Calculated properties

Compound	Case	Method	Vertical position of F above the clean surface's outermost atoms [angstrom]	Shortest F–Si distance [angstrom]	Shortest F–Mo distance [angstrom]	Shortest distance from this fluorine atom to another fluorine atom of the layer [angstrom]	Bader effective charge of F [e]
interstitial F in the subsurface of Si-terminated Mo3Si(110)	3 F* per cell, areal density 4.4 nm⁻², weakest-binding one moved to its minimum-energy site 2.15–4.3 Å under the surface, other F* staying adsorbed	rev-vdW-DF2	-4.47	1.84	2.07	7.23	-0.93